Calculated properties

r2SCAN+rVV10 predicts that Ag3 Rb1 Se4 Zr1 (space group P-43m) has a band centre from the valence band top (filled shells, Se 4p) of -2.33 eV.